* W3Au [Fm-3m]: AM05 atomic volume 16 A^3/atom
* rock salt lithium hydride (110) surface, t_film = 14.1 Å: LAK (remark: doubtful: it includes the strain energy of another functional's geometry) surface energy per unit area 0.8 J/m2
* BN [P-6m2], sheet, 1 layer: GLLB-SC directionally averaged hole effective mass (harmonic mean) 0.765 m_e
* ordered In₀.₅Al₁.₅O₃ [R3]: DFT (PBE) (remark: doubtful: it includes the strain energy of another functional's geometry) enthalpy of formation -2.5 eV per atom
* tin carbide (SnC) [Pnnm], (001) face, t_film = 5.3 Å: DFT (PBE) electronic DOS in a window of about ±0.2 eV centered on the Fermi energy 0.491 states/eV per atom
* LaBiFe₂O₆ [R3]: RPBE highest spin magnetic moment among all atomic sites 3.732 μB
* LaPd2Ge2 [I4/mmm], neutral La-on-Pd antisite, 25-atom cell: r²SCAN+D3(BJ) electronic DOS in a window of about ±0.4 eV centered on the Fermi energy 0.430 states/eV per atom
* ZrPtGe [F4̄3m], Lu_{Zr}, site fraction 1/8: DFT (PBE) substitution energy 0.5 eV
* In₂Ga₃PAs₄ (100) surface [I4̄m2], t_film = 8.2 Å: PBE+D3(BJ) ionization potential 4.9 eV
* Ni2AuIn2 [P3m1], (11-20) surface, 6.4 Å film: DFT (PBEsol) E_vac − E_F 4.6 eV
* HfVSi [P4/nmm], Ge_{Si}, site fraction 1/8: SevenNet-0 (machine-learned potential) substitution energy 0.2 eV
* Nb₃Sb [Pm3̄n]: DFT (r2SCAN) enthalpy of formation -0.4 eV per atom
* MgPb2 [P-6m2], (11-20) surface, 3.5 Å film: PBE+D3 (remark: doubtful: it includes the strain energy of another functional's geometry) surface energy per unit area 0.6 J/m2
* SnCdSeTe (112̄0) surface [R3m], t_film = 6.5 Å: DFT (PBE) surface energy per unit area 0.1 J/m2
* A15 triniobium aluminide, Nb_{Al}⁰, supercell of 32 atoms: DFT (r2SCAN) electronic DOS in a window of about ±0.4 eV centered on the Fermi energy 1.072 states/eV per atom
* InAl₃B₂As₆ [P1]: DFT (PBE) atomic volume 21 A^3/atom
* ordered Mo₀.₇₅W₀.₂₅S₂, free-standing 2D crystal: HSE06@PBE ionization potential 6.0 eV
* Ni₂Ge₃ (101̄0) surface [P3̄m1], t_film = 7.0 Å: WC (remark: doubtful: it includes the strain energy of another functional's geometry) surface energy per unit area 1.3 J/m2
* Al₂GaBNP₃ [Amm2]: DFT (PBEsol) crystallographic density D_x 3.227 g/cc, mean distance to the closest neighbouring atom 1.962 angstrom, unit-cell edge length a 3.476 angstrom, b-axis lattice constant 7.090 angstrom, cell length c 10.08 angstrom, average nearest-neighbor distance for gallium atoms 2.061 angstrom
* Rb₃BrI₂ (110) surface [P4/mmm], t_film = 6.0 Å: vdW-DF-C09 (remark: doubtful: it includes the strain energy of another functional's geometry) surface energy per unit area 0.3 J/m2
* ordered Al₀.₅In₀.₅N (110) surface [P4/mmm], t_film = 6.6 Å: revTPSS (remark: doubtful: it includes the strain energy of another functional's geometry) surface energy per unit area 0.7 J/m2
* Y₂GeSiO₇ [Cm], N_{O} (site 5 of 5), site fraction 1/21: DFT (PBE) unit-cell edge length a 6.971 angstrom, b-axis lattice constant 9.197 angstrom, cell length c 4.926 angstrom, average nearest-neighbor distance at the doped site 1.735 angstrom, volumetric strain based on volume per atom 0.808 %
* CuAgCl₂ [P4̄m2]: PET-OMAD-S (machine-learned potential) (remark: doubtful: the cell and its end members may not have kept one structure) mixing energy relative to CuCl and AgCl in the F4̄3m structure -0.028 meV per atom
* rutile vanadium dioxide (100) surface, t_film = 9.1 Å: PW91 (remark: doubtful: it includes the strain energy of another functional's geometry) surface energy per unit area 0.6 J/m2